According to r²SCAN, the oxygen–boron complex (O_N–B_Al) in w-aluminum nitride (charge 0, Cs symmetry, atom: the defect's O, with 3 Al as neighbours) has a highest single-atom vibrational wavenumber with all other atoms frozen of 615 cm⁻¹, a middle principal Einstein frequency of the atom with the rest of the lattice held fixed of 591 cm⁻¹ and an Einstein wavenumber along the softest principal axis (all other atoms fixed) of 377 cm⁻¹.